Calculated properties

gaseous Ru(CO)2(tBu-dad), name: dicarbonyl(1,4-di-tert-butyl-1,4-diazabutadiene)ruthenium
functional: G0W0@ωB97X-D3(BJ)//ωB97X-D3(BJ)
remark: not checked against measurements; a ground state's spin is unsure
binding energy of occupied level 31 counted down from the HOMO, degenerate levels counted once: 19.0 eV
binding energy of occupied level 32 counted down from the HOMO, degenerate levels counted once: 21.6 eV
binding energy of occupied level 33 counted down from the HOMO, degenerate levels counted once: 22.4 eV
binding energy of occupied level 34 counted down from the HOMO, degenerate levels counted once: 24.4 eV
binding energy of occupied level 35 counted down from the HOMO, degenerate levels counted once: 25.3 eV
binding energy of occupied level 36 counted down from the HOMO, degenerate levels counted once: 27.5 eV

gaseous Ru(Me-amd)2, name: bis(N,N'-dimethylacetamidinato)ruthenium
functional: G0W0@ωB97X-D3(BJ)//ωB97X-D3(BJ)
remark: not checked against measurements
binding energy of occupied level 31 counted down from the HOMO, degenerate levels counted once: 26.2 eV
binding energy of occupied level 32 counted down from the HOMO, degenerate levels counted once: 28.8 eV